compound & space group & method & result \\
\hline
tetragonal Pb$_4$AgO$_4$Cl & P4/n, tetragonal & r2SCAN+rVV10 & quadrupole coupling size (O) 2.08 MHz; highest NQR line (O) 0.620 MHz; field gradient Vzz (Cl) 5.92 ×10²¹ V/m²; field gradient's asymmetry (Cl) 0.00; quadrupole coupling size (Cl) 11.7 MHz; highest NQR line (Cl) 5.84 MHz \\
BaSrPbMn2Al9O20 & P1 & r2SCAN+U & quadrupole coupling size (Sr) 38.5 MHz; highest NQR line (Sr) 6.40 MHz; field gradient Vzz (Pb) -25.1 ×10²¹ V/m²; field gradient's asymmetry (Pb) 0.17 \\
hexagonal Mg$_2$PdAl intermetallic & P6$_3$/mmc, hexagonal & DFT (r2SCAN) & quadrupole coupling size (Pd) 28.5 MHz; highest NQR line (Pd) 8.55 MHz; field gradient Vzz (Al) 4.50 ×10²¹ V/m²; field gradient's asymmetry (Al) 0.00; quadrupole coupling size (Al) 15.9 MHz; highest NQR line (Al) 4.78 MHz \\
RbBaNbSe4 & P21/m & r2SCAN+rVV10 & quadrupole coupling size (Ba) 31.6 MHz; highest NQR line (Ba) 17.8 MHz; field gradient Vzz (Nb) -3.40 ×10²¹ V/m²; field gradient's asymmetry (Nb) 0.35; quadrupole coupling size (Nb) 26.3 MHz; highest NQR line (Nb) 4.35 MHz \\
orthorhombic MgZn$_2$Ga$_7$ intermetallic & Cmmm, orthorhombic & DFT (r2SCAN) & quadrupole coupling size (Zn) 7.76 MHz; highest NQR line (Zn) 2.32 MHz \\
monoclinic C$_2$H$_3$CuN$_4$S & P2$_1$/c, monoclinic & r2SCAN+rVV10 & quadrupole coupling size (S) 35.8 MHz; highest NQR line (S) 19.7 MHz \\
Bi2InCrO6 & P21/c & r2SCAN+U & quadrupole coupling size (In) 49.2 MHz; highest NQR line (In) 7.66 MHz; field gradient Vzz (Cr) 0.64 ×10²¹ V/m²; field gradient's asymmetry (Cr) 0.59; quadrupole coupling size (Cr) 2.34 MHz; highest NQR line (Cr) 1.23 MHz \\
SrScIrO6 & P312 & DFT (r2SCAN) & quadrupole coupling size (Sc) 7.27 MHz; highest NQR line (Sc) 1.56 MHz; field gradient Vzz (O) 6.12 ×10²¹ V/m²; field gradient's asymmetry (O) 0.63; quadrupole coupling size (O) 3.79 MHz; highest NQR line (O) 1.07 MHz \\
SrPd2AsP & I4/mmm & DFT (r2SCAN) & quadrupole coupling size (As) 68.5 MHz; highest NQR line (As) 34.3 MHz; field gradient Vzz (P) -5.29 ×10²¹ V/m²; field gradient's asymmetry (P) 0.00 \\
Ca2Cu4GeSb3 & P-4m2 & DFT (r2SCAN) & quadrupole coupling size (Ge) 71.9 MHz; highest NQR line (Ge) 12.0 MHz \\
LaIrIn2 & Cmcm & DFT (r2SCAN) & quadrupole coupling size (In) 158 MHz; highest NQR line (In) 26.2 MHz \\
CsSbH2Cl8 & P-1 & r2SCAN+rVV10 & quadrupole coupling size (Sb) 39.5 MHz; highest NQR line (Sb) 10.5 MHz; field gradient Vzz (H) 2.26 ×10²¹ V/m²; field gradient's asymmetry (H) 0.01; quadrupole coupling size (H) 0.156 MHz; highest NQR line (H) 0.117 MHz \\
tetragonal ScCuGa$_5$ intermetallic & P4/mmm, tetragonal & DFT (r2SCAN) & quadrupole coupling size (Cu) 2.27 MHz; highest NQR line (Cu) 1.14 MHz \\
orthorhombic BaPdBi$_3$ intermetallic & Pmn2$_1$, orthorhombic & r2SCAN+rVV10 & quadrupole coupling size (Pd) 35.4 MHz; highest NQR line (Pd) 10.6 MHz \\
rhombohedral strontium magnesium platinum oxide (Sr$_3$MgPtO$_6$) & R$\bar{3}$c, rhombohedral & DFT (r2SCAN) & quadrupole coupling size (Mg) 5.64 MHz; highest NQR line (Mg) 1.69 MHz; field gradient Vzz (O) 11.2 ×10²¹ V/m²; field gradient's asymmetry (O) 0.13; quadrupole coupling size (O) 6.91 MHz; highest NQR line (O) 2.06 MHz \\
orthorhombic lanthanum palladium germanide (La$_5$PdGe$_2$) & Pbam, orthorhombic & DFT (r2SCAN) & quadrupole coupling size (Ge) 16.1 MHz; highest NQR line (Ge) 2.46 MHz \\
tetragonal AuBiOTe & P4/nmm, tetragonal & DFT (r2SCAN) & quadrupole coupling size (O) 0.986 MHz; highest NQR line (O) 0.296 MHz; field gradient Vzz (Te) 33.0 ×10²¹ V/m²; field gradient's asymmetry (Te) 0.00 \\
SrZrRuO6 & P-31c & DFT (r2SCAN) & quadrupole coupling size (Zr) 19.7 MHz; highest NQR line (Zr) 5.90 MHz; field gradient Vzz (Ru) -3.22 ×10²¹ V/m²; field gradient's asymmetry (Ru) 0.00; quadrupole coupling size (Ru) 35.8 MHz; highest NQR line (Ru) 10.7 MHz \\
trigonal V$_2$O$_2$CN$_2$ & P$\bar{3}$m1, trigonal & DFT (r2SCAN) & quadrupole coupling size (N) 0.848 MHz; highest NQR line (N) 0.636 MHz \\
tetragonal BaZrPt intermetallic & P4/nmm, tetragonal & DFT (r2SCAN) & quadrupole coupling size (Zr) 31.1 MHz; highest NQR line (Zr) 9.34 MHz \\
orthorhombic niobium vanadium sulfide (NbV$_2$S) & Cmcm, orthorhombic & DFT (r2SCAN) & quadrupole coupling size (V) 2.99 MHz; highest NQR line (V) 0.641 MHz; field gradient Vzz (S) 2.27 ×10²¹ V/m²; field gradient's asymmetry (S) 0.51; quadrupole coupling size (S) 3.81 MHz; highest NQR line (S) 1.99 MHz \\
LaCoAl & P21/c & DFT (r2SCAN) & quadrupole coupling size (Co) 112 MHz; highest NQR line (Co) 23.9 MHz; field gradient Vzz (Al) -4.74 ×10²¹ V/m²; field gradient's asymmetry (Al) 0.78; quadrupole coupling size (Al) 16.8 MHz; highest NQR line (Al) 4.61 MHz \\
triclinic potassium mercury indium iodide (K$_2$HgIn$_2$I$_6$) & P$\bar{1}$, triclinic & r2SCAN+rVV10 & quadrupole coupling size (In) 299 MHz; highest NQR line (In) 49.6 MHz \\
hexagonal Sc$_3$RhPd$_2$Ga$_3$ intermetallic & P$\bar{6}$2m, hexagonal & DFT (r2SCAN) & quadrupole coupling size (Ga) 21.6 MHz; highest NQR line (Ga) 10.9 MHz \\